Simulation summary

At the r2SCAN+rVV10 level, SnPb5O8 (P-1) shows an avg. distance from Pb to its 3 NNs of 2.203 Å.